Simulation summary

1. clean W(110), surface W atom (bonded to 10 W, and to O and N of the adsorbate; 0.1 Å above the adsorbate-free surface's top heavy atom) beside intact adsorbed NO, adsorbate coverage of 0.88 per nm²: r²SCAN+rVV10 (remark: at best metastable, as a reacted form is lower) minimum bond distance r_min(W–W) 2.73 angstrom, longest W–W bond 3.19 angstrom, W(surface)-O(adsorbate) bond distance 1.96 angstrom, W(surface)-N(adsorbate) bond distance 2.22 angstrom